breakdown of CH2C(C)CC already adsorbed on ruthenium (0001) into CH2CCC* and adsorbed C by harmonic transition-state theory on optB88-vdW//rev-vdW-DF2 (remark: the same calculation in rev-vdW-DF2 missed its lab check on barriers) -> log10 of the forward rate coefficient in s⁻¹ at 200 °C 1.3, log10 of the forward rate coefficient in s⁻¹ at 300 °C 3.5, log10 of the forward rate coefficient in s⁻¹ at 400 °C 5.0, common logarithm of the rate constant of the back reaction in s⁻¹ per site, at 300 °C and unit coverages 1.2